Simulation summary

r2SCAN+rVV10 run on Si0.5Ge0.5(100)-(2×1), with one Cl on each dimer atom, after replacing 6.5 Cl per nm² by F, reaction Cl(surface) + 1/2 F2(g) → F(surface) + 1/2 Cl2(g), 1.23 nm² cell (remark: this method missed its lab check on metals; a rebuilt layer, which a real surface needn't reach; one random arrangement of the alloy) finished: mean differential reaction energy over the range from zero to this coverage = -1.96 eV
r2SCAN-D4/SMD//B3LYP-D4 with no outer waters and a literature proton hydration energy run on deprotonation of [Ta(C₄H₄O₆)(OH)₃(H₂O)] in water to give [Ta(C₄H₃O₆)(OH)₃]⁻, H₂O and H⁺, ligand, in any protonation state: L-tartrate (remark: the same calculation in ωB97M-V/SMD missed its lab check; the method's mean absolute error on like measurements is 4.0 log units) finished: negative base-10 logarithm of the acid dissociation constant at 25 °C = 0.1
CCSD(T)//ωB97X-D3(BJ) run on reaction SiBrI₃(g) + e⁻ → SiI₃⁺(g) + Br(g) + 2e⁻ (remark: not checked against measurements) finished: thermodynamic threshold (T = 0 K) = 10.73 eV
harmonic transition-state theory on optB88-vdW//rev-vdW-DF2 run on cyclo[CH(CH₃)CH₂CH₂CH₂CH₂]* → cyclo[C(CH₃)CH₂CH₂CH₂CH₂]* + H* on Si-terminated PtSi(011) (b < a < c) (remark: the same calculation in rev-vdW-DF2 missed its lab check on barriers; further bonds break past the saddle) finished: 200 °C forward rate constant, log10(k/s⁻¹) = 2.8, 300 °C forward rate constant, log10(k/s⁻¹) = 4.4, 400 °C forward rate constant, log10(k/s⁻¹) = 5.6, 300 °C reverse rate constant per site at unit coverages, log10(k/s⁻¹) = -3.1, log10 of the reaction probability per gas-surface collision at 300 °C = -6.6
r2SCAN+rVV10//rev-vdW-DF2 run on reaction Ru(dmpd)* + H* → Ru* + Hdmpd* on Ru(10-15), Hdmpd: 2,4-dimethyl-1,3-pentadiene, dmpd: 2,4-dimethylpentadienyl (remark: this method puts whole depositions too far uphill) finished: reaction energy for separately adsorbed reactants and products = 0.45 eV
HSE run on 4H-SiC [P63mc], B on Si's site next to B on Si's site, in its lowest form at each charge (remark: not checked against measurements) finished: formation enthalpy change ΔH_f of the defect (q = -1, E_F = E_VBM) at -1.5% hydrostatic volumetric strain = -230 meV, formation enthalpy change ΔH_f of the defect (q = -1, E_F = E_VBM) at +1.5% hydrostatic volumetric strain = 216 meV, ΔE_form (-2% biaxial strain, (001) plane, q = -1, E_F at VBM) = -670 meV, ΔE_form (+2% biaxial strain, (001) plane, q = -1, E_F at VBM) = 330 meV, formation energy at -1% strain under [100] uniaxial stress relative to the unstrained crystal, charge state -1, energetically most favourable orientation, Fermi level at the valence band maximum = -207 meV, formation energy at +1% strain under [100] uniaxial stress relative to the unstrained crystal, charge state -1, energetically most favourable orientation, Fermi level at the valence band maximum = 26 meV
HSE run on ordered Hf₀.₅Zr₀.₅O₂ [#7], pair made of a carbon dopant on an oxygen site and an oxygen vacancy defect (C_O–Vac_O), polar orthorhombic phase, Hf and Zr in alternate (001) planes, charge -1, spin 1/2, on the O site with 1 Hf and 2 Zr at a mean 2.11 Å and the O site with 2 Hf and 2 Zr at a mean 2.19 Å, about C1 symmetry, nucleus: O with 2 Zr at 2.13 to 2.18 Å and 2 Hf at 2.13 to 2.28 Å, 2.18 Å from the atom with the most spin (remark: this charge is never the stable one) finished: oxygen-17 hyperfine interaction tensor eigenvalue closest to zero = -15.5 MHz, principal component of A(¹⁷O) with the second-largest magnitude = -15.6 MHz, ¹⁷O HFC principal value A_ii (greatest in magnitude) = -22.2 MHz, core-polarisation term of the isotropic ¹⁷O HFCC = 1.40 MHz
r²SCAN run on zinc-blende GaAs [F-43m], Si on As's site next to Si on Ga's site, charge 0, C3v symmetry, local vibrational mode: the 2nd highest of 4, 2-fold degenerate finished: kinetic energy distribution (KED) fraction for one of the two Si atoms in the defect = 0.69, modal KE fraction on the other defect Si = 0.12, kinetic energy fraction of the mode localised on the largest contributor of the 3 Ga neighbours at 2.40 Å from the defect Si = 0.05, kinetic energy fraction of the mode localized on the 2nd largest contributor of the 3 Ga neighbors at 2.40 Å from the defect Si = 0.05, 3rd largest fractional contribution to the mode kinetic energy among the 3 Ga neighbors 2.40 Å away from the Si of the defect = 0.05
PBEsol on r2SCAN geometries run on TiN [Fm-3m], dissolved Zn, rich limits set by the pure elements or spontaneous vacancies, ignoring other compounds (remark: not checked against measurements) finished: activation energy for interstitial diffusion at equilibrium under Ti-rich conditions, referenced to the most stable site = 7.40 eV, activation energy for interstitial diffusion at equilibrium under N-rich conditions, referenced to the most stable site = 9.93 eV
B2GP-PLYP-D3(BJ)//ωB97X-D3(BJ) run on reaction NFBr(g) + e⁻ → NF⁺(g) + Br(g) + 2e⁻ (remark: not checked against measurements) finished: thermodynamic threshold (T = 0 K) = 13.64 eV
rev-vdW-DF2 run on solid C8H12O8Si (SMILES CC(=O)O[Si](OC(C)=O)(OC(C)=O)OC(C)=O), molecular crystal, space group P-421c, 2 formula units per primitive cell (remark: this method missed its lab check on differences between like compounds; probably too high, as the crystal has no thermal expansion or disorder) finished: S_gas − S_solid at 298 K and 1 bar = 263 J/(mol K)
a collision-limit estimate on r2SCAN-D4//PBE0-D3(BJ) run on gas-phase reaction BCl2(hmds) → BCl2 + hmds, hmds: bis(trimethylsilyl)amido (remark: not checked against measurements) finished: upper limit of log10 k∞ (k∞ in s⁻¹) at 200 °C = -34.8, upper limit of log10 k∞ (k∞ in s⁻¹) at 300 °C = -25.1, upper limit of log10 k∞ (k∞ in s⁻¹) at 400 °C = -18.2
HSE06-D3(BJ)//r2SCAN+rVV10 run on InP(110) (clean surface), reaction Ga (adatom) + In (top layer) → Ga (top layer) + In (adatom) (incorporation of an adatom), 1.47 nm² cell (remark: not checked against measurements) finished: incorporation energy (negative if favourable) = -0.58 eV
r2SCAN + a Boltzmann size-effect model run on Al₂Ti [#65], (011) top surface, current in that plane and perpendicular to [100], single crystal with fully diffuse surfaces, with the a axis shorter than b (remark: not checked against measurements; its bulk resistivity comes from a calculation that missed its lab check) finished: 295 K resistivity of a square nanowire, 5 nm × 5 nm cross-section = 66.0 uOhm cm, 295 K resistivity of a square nanowire, 10 nm × 10 nm cross-section = 41.2 uOhm cm, 295 K resistivity of a square nanowire, 20 nm × 20 nm cross-section = 28.7 uOhm cm
LC-ωPBE-D3(BJ)/SMD//B3LYP-D4 run on reaction in which OH⁻ cleaves the Ge–F bond of [GeF₄-F]⁻ dissolved in water, 3 further explicit waters, etchant at 1 mol/L, associative path (remark: this method missed its lab check; continuum solvation is poor at so high a charge) finished: relative Gibbs energy of the pre-reactive complex (25 °C, separated reactants as zero) = 43.3 kJ/mol, ΔG‡(TS1) vs. separated reactants (Ge–O formation + H transfer, 25 °C) = 49.4 kJ/mol, Gibbs energy of the addition intermediate at 25 °C measured from the isolated reactants = -66.7 kJ/mol, ΔG‡(TS2) with respect to the separated reactants for Ge–F bond scission at 25 °C = -7.3 kJ/mol, relative free energy of the product complex (PC) at 25 °C, with the sum of the isolated reactants set to zero = -46.5 kJ/mol
RPBE//r2SCAN+rVV10 run on Pt(111), with a quarter layer of O in fcc hollows (2×2), etch step HBr(g) → Br (on 1 Pt) + H (on 1 O) (HBr splitting its H-Br bond, starting over Pt and O), 1.07 nm² cell (remark: not checked against measurements; its electronic state is in doubt) finished: adsorption energy before reaction (negative if bound) = 0.15 eV, ΔE_rxn (separated reactants → product) = -0.55 eV
ωB97M-V//ωB97X-D3(BJ) run on gaseous WF4, name: tungsten tetrafluoride finished: singlet–triplet electronic energy gap (E_T − E_S) = 0.58 eV
r2SCAN+rVV10 run on a free-standing (112) film of 3 cation layers cut from tetragonal (P42/nmc) HfO2, indexed on a 3.6 × 3.6 × 5.2 Å cell, bare, held to its symmetry (remark: not checked against measurements; keeps its phase only while its symmetry is held) finished: surface stress σ_s parallel to the 5.04 Å side of the cell (+ tensile, − compressive) = -3.54 N/m, surface stress ⊥ 5.04 Å cell edge (+ tensile, − compressive) = 4.63 N/m, unsigned shear surface stress along the cell's 5.04 Å side = 0.01 N/m
r2SCAN with HSE06 band edges run on ZnInGaO₄ [#160], nitrogen interstitial defect (Nᵢ), in the growth that favours it most, with chemical potentials relative to the elements of -1.03 eV for N (remark: a lower state may be missing; not checked against measurements) finished: formation energy (charge +2, Fermi level at VBM) = 2.05 eV, formation energy (charge +1, Fermi level at VBM) = 3.12 eV, formation energy (charge 0, Fermi level at VBM) = 5.33 eV, formation energy (charge -1, Fermi level at VBM) = 8.79 eV, defect formation energy E^f for a mid-gap Fermi level = 4.64 eV
GGA-PBEsol run on tetragonal TiBe₁₂, r2SCAN structure finished: average Fermi velocity = 6.23 ×10⁵ m/s
rev-vdW-DF2 run on bare Cu(111), ordered monolayer of the carboxylic acid C5H10O2 (R-COOH → RCOO* + ½ H2, R = butyl), 4.55 molecules per nm², 1 per cell (remark: this kind of calculation missed its lab check; such changes were mostly too negative) finished: coating-induced work function change = -1.10 eV
transition-state theory with Eckart tunneling on ωB97M-V//ωB97X-D3(BJ) run on the gas-phase reaction MoO2Br2 + SiF(OH)(OSiH3)2 → MoO(OSiF(OSiH3)2)(OH)Br2, second reactant: a molecular model of a silanol beside a fluoride; surface modeled: silica (remark: not checked against measurements) finished: base-10 logarithm of the limiting high-pressure rate constant k_∞ in cm³ molecule⁻¹ s⁻¹ at 100 °C = -26.6, base-10 logarithm of the limiting high-pressure rate constant k_∞ in cm³ molecule⁻¹ s⁻¹ at 200 °C = -24.8, base-10 logarithm of the limiting high-pressure rate constant k_∞ in cm³ molecule⁻¹ s⁻¹ at 300 °C = -23.5, base-10 logarithm of the limiting high-pressure rate constant k_∞ in cm³ molecule⁻¹ s⁻¹ at 400 °C = -22.6
RPBE//rev-vdW-DF2 run on TaN(101̄1) surface reaction Ta(NH₂)I₃* → Ta(NH)I₃* + H* (ε phase, N-terminated slab) (remark: the barrier may be far too high, as the path may not begin at the reactant's lowest pose; no saddle was found on the path; a reactant or product has no intact minimum; further bonds break past the saddle) finished: energy barrier of the proposed pathway from the adsorbed reactant = 0.66 eV
LC-ωPBE-D3(BJ)/SMD//B3LYP-D4 run on the aqueous oxidation of the Si-Si bond of SiH(GeH3)2-SiH3 (a cluster model of SiGe) by peracetic acid, 3 further explicit waters, etchant at 1 mol/L, one-step oxidation (remark: this method missed its lab check) finished: overall free-energy barrier ΔG‡ (25 °C, largest climb from the reactants or any earlier minimum) = 131.4 kJ/mol, log10 of the Eyring rate constant per bond (s⁻¹) at 25 °C and 1 M etchant = -10.2